* ReCr2O6 [#136]: r²SCAN formation energy -2.13 eV/atom
* Sc4C3 [#220], As dopant on a C site, site fraction 1/12: HSE (remark: doubtful: it includes the strain energy of another functional's geometry) substitution energy 0.16 eV
* In2GaP2Sb [#119], Zn dopant on an In site, site fraction 1/10: DFT-LDA computed gap between filled and empty levels 0.000 eV
* Y3Rh2Sn [#123]: GGA-PBEsol lowest optical phonon at the zone centre (negative if imaginary) 58.33 cm⁻¹
* Fe4PdNi7 [#2], neutral Fe monovacancy (next to 3 Fe and 9 Ni), 24 atoms per supercell, pure elements as reference: GGA-PBEsol formation energy 1.75 eV
* Ti4Co7Ge6 [#229], Ir dopant on a Ge site, site fraction 1/12: optPBE-vdW density of states within about 0.4 eV of the Fermi level 0.687 states/eV per atom
* Ta6Nb [#148]: SCAN+rVV10 computed band gap 0.00 eV
* MnVP2O8F2 [#2]: N12 largest spin moment on one atom 3.496 μB